First-principles data

[r2SCAN with a full core hole] low-density a-InGaZnO4 (ρ = 5.53 g/cm³), O atom (of a hydroxyl; neighbours Ga at 1.87 Å (which has 4 O), In at 2.22 Å (6 O); H at 0.980 Å; 0.98 Å from the defect) at interstitial H (charge +1; as a hydroxyl; nearest metals Ga at 2.4 Å, In at 2.7 Å, Ga at 2.8 Å, Zn at 2.9 Å and Ga at 2.9 Å), broadening = 1 eV, energy calibrated to expt. ZnO peak (remark: such values missed their lab check; a learned potential made the glass): leading-edge position of the O K-edge XAS at σ_abs = 0.25 Mb = 534.12 eV, centroid energy of the O K-edge absorption spectrum between 528 and 548 eV = 539.41 eV, O K-edge XAS peak position (only peak) = 537.8 eV